DFT results

compound & space group & system & method & remark & result \\
\hline
monoclinic hafnia & - & point defect Se_O, on the O site with 3 Hf neighbours at a mean 2.08 Å, net spin 1 μB at charge +3 and 0 μB at charge +2 & DFT (r2SCAN) & it has rearranged away from the named sites; one charge is never the lowest (negative U); the host also self-traps holes; such barriers missed their lab check, and real ones can be far lower & classical hole capture barrier at charge +2 from the configuration coordinate diagram 0.04 eV; Marcus-theory energy barrier to hole capture, initial charge +2 0.04 eV \\
antipolar Pbca Hf0.5Zr0.5O2 co-doped with 3.12% Gd and 3.12% Ga on the cation sublattice and charge-compensated by 1.56% vacancies on the O sublattice & - & stress-free, one quasi-random Hf15Zr15GdGaO63 cell & r2SCAN+rVV10 & - & volume per cation site 33.40 Å3 \\
surface reaction CN(ad) → C(ad) + N(ad) on Rh(111) with coadsorbed carbon at 4.0 atoms/nm² & - & 1.01 nm² cell & r2SCAN+rVV10//rev-vdW-DF2 & the same calculation in rev-vdW-DF2 missed its lab check on clean surfaces' barriers; the slab's lower magnetic state isn't used & reverse barrier referenced to the products adsorbed separately 1.68 eV; change in transition-state energy from the clean surface, with both energies relative to the gas 0.91 eV \\
clean TiN(100) surface & - & reaction TiCl4 → TiCl3* + Cl* at a full inhibitor layer of acetic acid (bound by AcOH → C2H3O2* + ½ H2; 5.6 per nm²), less one molecule per cell,, 1.78 nm² cell & r2SCAN+rVV10 & not checked against measurements; from a constrained structure, not a true saddle & transition-state energy relative to the separated reactants -1.48 eV; barrier height measured from the adsorbed state 0.45 eV; change in transition-state energy on inhibition, inhibited minus uninhibited, most favourable site on each surface 1.64 eV \\
amorphous InGaZnO4 (a-InGaZnO4) & - & O atom (neighbours Ga at 1.83 Å (which has 4 O), Ga at 1.92 Å (4 O), In at 2.28 Å (4 O); 2.8 Å from the defect) at an O vacancy (charge 0; the missing O was bonded to 2 In and 2 Ga; nearest metals In at 1.6 Å, Ga at 2.0 Å, Ga at 2.4 Å, In at 2.6 Å and Zn at 2.9 Å) & LAK with a full core hole on r2SCAN geometries & such values missed their lab check; a learned potential made the glass & chemical shift of the O K absorption edge onset vs. the same atom with the defect absent -0.87 eV; O K-edge absorption centroid shift relative to the same atom without the defect -0.21 eV \\
(0001) surface of β-Si3N4 with 6.0 OH and 6.0 NH groups per square nanometre & - & reaction O-H* + Hf(MeCp)2Me2 → O-Hf(MeCp)Me2* + MeCpH (Hf(MeCp)2Me2 = dimethylbis(methylcyclopentadienyl)hafnium), 1.50 nm² cell, gas at 10 Pa & transition-state theory on ωB97M-V//r2SCAN+rVV10 & r2SCAN+rVV10 missed its lab check on sticking probabilities; a lower path may exist; the slab has a lower form; with estimated vibrations & log10 of the surface reaction rate constant relative to the adsorbed state, k in s⁻¹, T = 250 °C -5.0 \\
W_Rh at the Σ3 (112)[1-10] STGB in CsCl-type RhAl & - & one solute atom per 0.87 nm² & RPBE & not checked against measurements & lowest segregation energy, referenced to a substitutional site in bulk RhAl (negative values favour segregation) -0.47 eV \\
non-crystalline SiO2 & - & one NH3 molecule, at one cell's lowest site, centred 2.29 Å from the nearest atom of the undisturbed glass, closest contact H to O 1.88 Å & r2SCAN+rVV10 & not checked against measurements; a learned potential made the glass & dissolution energy (referenced to the free gas, negative if favorable) -0.56 eV; ZPE correction to the solution energy 0.18 eV \\
wurtzite ZnO doped with 50% Mg on the cation sites, with the dopants aligned in continuous columns along the c axis & - & stress-free, Zn24Mg24O48 cell & DFT (r2SCAN) & the same calculation in r2SCAN+rVV10 missed its lab check & optical dielectric constant normal to the c-axis 3.38; electronic dielectric constant along [0001] 3.45 \\
Ca/Nb co-substituted wurtzite GaN with cation-site fractions of 16.7% Ca and 8.33% Nb & - & stress-free, one quasi-random Ga36Ca8Nb4N48 cell & r2SCAN+rVV10 & - & volume per cation site 24.91 Å3; c/a 1.598; average internal parameter u 0.3814 \\
gaseous MoCl(PMe3)⁻ & - & quintet, anion of: chloro(trimethylphosphine)molybdenum & ωB97X-D3(BJ) & - & energy of zero-point vibrations 3.140 eV \\
CH3NHCH2 adsorbed on the Al/Co-terminated CoAl(110) surface & - & - & RPBE//rev-vdW-DF2 & the same calculation in rev-vdW-DF2 missed its lab check & formation energy referenced to gas-phase CH4, NH3 and H2 2.38 eV \\
wurtzite AlN with Gd on 41.7% of the cation sites & - & stress-free, one quasi-random Al28Gd20N48 cell, single domain & hybrid DFT (HSE06) & the same calculation in r2SCAN+rVV10 missed its lab check & piezoelectric strain constant d33 20.9 pm/V; piezoelectric strain constant d31 -9.3 pm/V; piezoelectric strain constant d15 -6.2 pm/V; film piezoelectric modulus d33,f under substrate clamping, along c 10.12 pm/V \\
zincblende Si0.5Ge0.5 & - & point defect Pt_Si, an ordered alloy, net spin 2 μB at charge 0 and 1 μB at charge -1 & HISS & the same atoms are lower as another defect; the spin is unsure; a lower electronic state was found; such values missed their lab check & free-to-bound emission linewidth at 0 K (electron capture in charge state 0) 0.10 eV; PL band width W(0 K) for hole capture by the -1 state 0.11 eV \\
antiparallel bilayer PtS2 sliding from AbC AcB to AbC BaC stacking & - & under a vertical pressure of 4 GPa, sites lettered from the bottom, anions in capitals & optB86b-vdW & not checked against measurements; sensitive to the choice of valence shells & energy barrier to lateral sliding of the layers 56.91 meV per unit cell; sliding energy barrier per unit area 5.232 meV/Å^2; critical shear stress for interlayer sliding 1275 MPa \\
L12 LaPb3 & Pm-3m, #221 & r2SCAN structure & HSE06 + Boltzmann transport with a constant relaxation time & the same calculation in r2SCAN missed its lab check on Hall coefficients for a constant mean free path; the mean Hall coefficient's sign depends on the scattering that is assumed & ordinary Hall coefficient R0 in the weak-field limit at 295 K (negative for electron-like carriers) 0.095 ×10⁻¹⁰ m³/C \\
cubic diamond (carbon) & - & point defect H_i, in its lowest form at each charge & DFT (r2SCAN) & - & lowest eigenvalue of the elastic dipole tensor in charge state 0 (positive for lattice expansion) 3.4 eV; intermediate eigenvalue of the elastic dipole tensor in charge state 0 (positive for lattice expansion) 3.4 eV; maximum eigenvalue of the elastic dipole tensor Pij for q = 0 (positive = expansive) 35.2 eV \\
intermediate in the aqueous cleavage of the B-O bond of B(OH)F-OSi(OH)3 (a cluster model of borosilicate glass) by OH⁻ & - & 3 further explicit waters, etchant at 1 mol/L, associative path; at this point: adduct & B3LYP-D4/C-PCM & - & B–O(leaving group) distance 1.459 angstrom \\
tetragonal Pd5TlAs & P4/mmm, #123 & r2SCAN structure & r2SCAN + SOC + Boltzmann transport with a constant relaxation time & the same calculation in r2SCAN missed its lab check on Hall coefficients for a constant mean free path; a component's sign depends on the scattering that is assumed & ordinary Hall coefficient for B ∥ a and ωcτ ≪ 1 at 295 K (RH < 0 for electrons) 3.56 ×10⁻¹⁰ m³/C; weak-field ordinary Hall constant at 295 K for a c-axis field (positive if hole-like) 5.16 ×10⁻¹⁰ m³/C; orientation-averaged normal Hall coefficient at 295 K (low field, negative for n-type conduction) 4.10 ×10⁻¹⁰ m³/C \\
polar orthorhombic (Pca21) ZrO2 with Gd on 6.25% of the cation sites and Nb on 6.25% of the cation sites & - & stress-free, one quasi-random Zr28Gd2Nb2O64 cell & DFT (r2SCAN) & - & orientationally averaged static dielectric constant, clamped cell 27.4; εa at fixed strain (static, long axis) 22.7; static dielectric constant along b at fixed strain 29.8; ε33^S (static, polar axis c) 29.6 \\
a-In–Ga–Zn–O with cation ratio In:Ga:Zn = 1:3:2 & - & O atom (bonded to 2 Ga and 1 Zn; 3.40 Å from the defect) at an O vacancy (charge 0; the missing O was bonded to 1 In, 1 Ga and 1 Zn; nearest metals Zn at 1.7 Å, In at 2.0 Å, Ga at 2.6 Å, Zn at 3.2 Å and Ga at 3.6 Å) & DFT (r2SCAN) & such values missed their lab check; a learned potential made the glass & C_Q(¹⁷O) 3.74 MHz; electric field gradient asymmetry parameter 0.39 \\
Si2N2O & Cmc21 & B on Si's site, charge 0, spin 1/2, about C1 symmetry, nucleus: N with 3 Si at 1.71 to 1.75 Å, 2.83 Å from the atom with the most spin & DD-PBE0 on HSE06 geometries & - & a_iso(¹⁴N) 3.67 MHz; ¹⁴N anisotropic hyperfine constant b (A∥ = a + 2b) 1.68 MHz; quadrupolar coupling constant CQ for nitrogen-14 -2.22 MHz; net spin within the atom's Voronoi cell 0.028 electrons \\
amorphous indium zinc oxide (In:Zn = 1:3 in atomic ratio) with interstitial hydrogen & - & mean over sites & HSE06 (relaxed in HSE06) + transition-state theory with r2SCAN prefactors & a learned potential made the glass; not checked against measurements; in r2SCAN it would probably ionise first at some sites; a larger cell would probably lower r2SCAN's barrier at some sites & lg(k/s⁻¹) for the lowest-barrier H jump from metal to metal at 100 °C in charge state -1 3.8; lg(k/s⁻¹) for the lowest-barrier H jump from metal to metal at 250 °C in charge state -1 6.4; lg(k/s⁻¹) for the lowest-barrier H jump from metal to metal at 400 °C in charge state -1 7.8 \\
baddeleyite (zirconium dioxide) & - & Ge_Zr–V_O complex, charge -2, on the O site with 3 Zr at 2.05 to 2.16 Å, atom: Ge with 2 O at 1.96 to 1.98 Å, part of the defect & PBEsol ΔSCF on r2SCAN geometries & such values missed their lab check & ΔEB(Ge 2p) relative to Ge_Zr (q = 0) -2.87 eV \\
rutile TiO2 with 2 Gd for Ti and 1 O vacancy in 16 formula units & - & lowest arrangement found, stress-free, space group P1, the ideal rutile cell's axes a ≤ b, single domain at 0 K and fixed strain & DFT (LDA) & the same calculation in r2SCAN+rVV10 missed its lab check; the rutile cell is partly reconstructed; the rutile cell can't hold a distortion that may lower it; seems to include a switch that may be irreversible; the cell is polar, so this may be a frozen ferroelectric's response; undoped rutile TiO2 comes out much too soft & ΔD/(ε0 ΔE) along c between E = ±1 MV/cm 193; field-induced polarization at 1 MV/cm along c (stiffer field polarity) 9.77 μC cm⁻²; energy-storage density W at E = 1 MV/cm (E ∥ c, stiffer polarity) 4.50 J/cm³; field-induced polarization at 1 MV/cm along c (softer field polarity) 24.24 μC cm⁻²; stored energy density at 1 MV/cm along c (softer field polarity) 10.60 J/cm³ \\
AlN(0001) with NH2 on three of every four top Al atoms and NH3 on the fourth, with adsorbed N2H4 & - & coverage 1.00 per nm², intact & RPBE-D3//r2SCAN+rVV10 & not checked against measurements; the slab has an unscreened polarization field & adsorption energy E_ads (negative = exothermic) -0.36 eV \\
the gas-phase dissociative electron attachment e⁻ + IrOF4 → IrF4⁻ + O & - & - & r2SCAN-D4//ωB97X-D3(BJ) & not checked against measurements & thermochemical onset at 0 K -0.78 eV \\
Co on V(110) in pseudomorphic registry & - & - & r2SCAN+rVV10 & - & lower principal misfit strain (positive if stretched) (against its own hcp (0001)) -1.4 %; higher principal misfit strain (positive if stretched) (against its own hcp (0001)) 20.8 %; coherency strain relative to bcc (110) with the same volume per atom (tensile positive) 7.7 % \\
MoSi2-type Ti2Zn & - & - & r2SCAN + Boltzmann transport with electron-phonon scattering & this method missed its lab check on Hall coefficients for a constant mean free path & ordinary Hall coefficient for B ∥ a and ωcτ ≪ 1 at 295 K (RH < 0 for electrons) -1.47 ×10⁻¹⁰ m³/C; weak-field ordinary Hall constant at 295 K for a c-axis field (positive if hole-like) -0.502 ×10⁻¹⁰ m³/C; orientation-averaged normal Hall coefficient at 295 K (low field, negative for n-type conduction) -1.15 ×10⁻¹⁰ m³/C; Hall mobility μH limited by electron-phonon scattering (T = 295 K, from orientationally averaged quantities) 2.3 cm² V⁻¹ s⁻¹ \\
gas-phase dissociative electron attachment e⁻ + InMe(NMe3) → InMe⁻ + NMe3 & - & - & B2GP-PLYP-D3(BJ)//ωB97X-D3(BJ) & not checked against measurements & thermochemical onset at 0 K 0.42 eV \\
porous organosilicate glass (SiCOH) with a CH3:Si ratio of 2:3 (Si27C18O45H54 model) & - & reaction Si-CH3 + H2 → Si-H + CH4 of one molecule with one Si-CH3 bond, at one 1.83 Å bond picked as typical, with the attacked Si bonded to 3 O and 1 C, and the leaving C to 3 H and 1 Si at angles of 110°, 110° and 112° to the bond, at the transition state & r2SCAN+rVV10 & the glass is a bond-switching model; other bonds change too & imaginary vibrational frequency with the remaining glass atoms frozen 1311 cm^-1; Si–C distance (attacked atom to leaving atom) 2.17 angstrom; distance between the attacked Si and the attacking H of the molecule 1.66 angstrom; d(H_attacking–H_transferred) 1.12 angstrom; distance between the leaving-group carbon and the transferring hydrogen 1.37 angstrom \\
3C-silicon carbide & - & point defect V_Si, 3C polytype, charge -1, spin 3/2, about Td symmetry & DD-PBE0 on HSE06 geometries & such values missed their lab check; not corrected for spin contamination; values under 150 MHz may be the supercell's & ZFS parameter D (spin-spin only) 0.00 MHz; magnitude of the zero-field splitting parameter E (spin-spin contribution only) 0.00 MHz \\